Compound & System & Theory & Remark & Result \\
\hline
GaP:Te (F-43m, N_Te = 3.9×10²⁰ cm⁻³, 1.56% of P sites) & periodic array of neutral dopants, at the undoped r2SCAN lattice, no spin-orbit coupling & LAK on r2SCAN geometries & not checked against measurements & Fermi level above the conduction band edge (undoped host with as many electrons in rigid bands) 0.138 eV; density of states at the Fermi level (undoped host with as many electrons in rigid bands) 4.5e+21 per eV per cm³ \\
ZnTe:Al (F-43m, N_Al = 2.8×10²⁰ cm⁻³, 1.56% of Zn sites) & periodic array of neutral dopants, at the undoped r2SCAN+rVV10 lattice, no spin-orbit coupling & TASK on r2SCAN geometries & not checked against measurements; the sampled k-points may miss some valleys & Fermi level above the conduction band edge (undoped host with as many electrons in jellium) 0.389 eV \\
MgZnO2 (Pmc21) with F on 3.12% of the O sites (1.3×10²¹ cm⁻³) & ordered alloy, periodic array of neutral dopants, site beside 2 Mg and 2 Zn, at the undoped r2SCAN lattice, site symmetry m, no spin-orbit coupling & HSE06 on r2SCAN geometries & not checked against measurements; another form is close in energy, and other methods may prefer it & Fermi level above the conduction band edge (undoped host with as many electrons in rigid bands) 1.103 eV; density of states at the Fermi level (undoped host with as many electrons in rigid bands) 2.2e+21 per eV per cm³ \\
AlP:Se (F-43m, N_Se = 3.8×10²⁰ cm⁻³, 1.56% of P sites) & periodic array of neutral dopants, at the undoped r2SCAN lattice, no spin-orbit coupling & HSE06 on r2SCAN geometries & not checked against measurements & Fermi level above the conduction band edge (undoped host with as many electrons in jellium) 0.245 eV \\
GaSb (F-43m) with Ge on 6.25% of the Ga sites (1.1×10²¹ cm⁻³) & periodic array of neutral dopants, at the undoped r2SCAN+rVV10 lattice, no spin-orbit coupling & HSE06 on r2SCAN geometries & not checked against measurements & Fermi level above the conduction band edge (undoped host with as many electrons in rigid bands) 0.633 eV; density of states at the Fermi level (undoped host with as many electrons in rigid bands) 6.3e+21 per eV per cm³ \\
fluorine-doped cubic-phase SrTiO3 (Pm-3m) (F on 1.23% of O sites, 6.2×10²⁰ F atoms per cm³) & periodic array of neutral dopants, at the undoped r2SCAN lattice, no spin-orbit coupling & TASK on r2SCAN geometries & not checked against measurements; forms that distort the whole host were lower & Fermi level above the conduction band edge (undoped host with as many electrons in rigid bands) 0.102 eV; density of states at the Fermi level (undoped host with as many electrons in rigid bands) 1e+22 per eV per cm³ \\
GaAlAs2 (space group P-4m2) in which S replaces 1.56% of the As atoms (3.4×10²⁰ cm⁻³) & ordered alloy, periodic array of neutral dopants, at the undoped r2SCAN lattice, no spin-orbit coupling & r²SCAN & not checked against measurements & Fermi level above the conduction band edge (undoped host with as many electrons in rigid bands) 0.357 eV; density of states at the Fermi level (undoped host with as many electrons in rigid bands) 3.3e+21 per eV per cm³ \\
ZnSe (F-43m) with I on 3.12% of the Se sites (6.9×10²⁰ cm⁻³) & periodic array of neutral dopants, at the undoped r2SCAN lattice, no spin-orbit coupling & LAK on r2SCAN geometries & not checked against measurements; the sampled k-points may miss some valleys & Fermi level above the conduction band edge (undoped host with as many electrons in jellium) 1.074 eV \\